Simulation summary

Formula, Space group, System, Theory, Remark, Isotropic ⁷³Ge hyperfine constant [MHz], ⁷³Ge axial hyperfine parameter b (defined by A∥ = a + 2b) [MHz]
diamond-cubic Ge, Fd-3m, "As on Ge's site next to a vacancy of Ge, at the measured lattice, charge -2, spin 1/2, about Cs symmetry, nucleus: Ge with 4 Ge at 2.46 to 2.53 Å, 2.53 Å from the atom with the most spin, mean of 2 alike", HSE06, probably depends on the cell's size; sensitive to the k-mesh; the isotropic part lacks core polarization, -26.5, -3.48
cubic yttrium oxide, -, "Y-site Ge, charge 0, spin 1/2, on the Y site with 6 O at a mean 2.28 Å, about C3 symmetry, nucleus: Ge with 3 O at 1.89 Å, part of the defect and with the most spin", r²SCAN on HSE06 geometries, this charge is never the stable one; the isotropic part lacks core polarization, -916, -14.1
rutile germanium dioxide, -, "N–N defect pair (N(O)–N(O)), charge +1, spin 1/2, about C1 symmetry, nucleus: Ge with 5 O at 1.86 to 1.94 Å and 1 N at 1.96 Å, 2.74 Å from the atom with the most spin", DD-PBE0 on HSE06 geometries, this charge is never the stable one; the isotropic part lacks core polarization, -22.8, -1.36
zinc blende SiGe, -, "Si-site Mn, an ordered alloy, charge -2, spin 5/2, about Td symmetry, nucleus: Ge with 3 Si at 2.37 Å and 1 Mn at 2.46 Å, 2.46 Å from the atom with the most spin, mean of 4 alike", HSE06, the isotropic part lacks core polarization, 5.51, 0.13
sapphire (alumina), -, "Ge–Zr defect pair (Ge(Al)–Zr(Al)), charge +1, spin 1/2, about C3 symmetry, nucleus: Ge with 3 O at 1.82 Å, part of the defect and with the most spin", DD-PBE0 on HSE06 geometries, this charge is never the stable one; the isotropic part lacks core polarization, -987, -14.3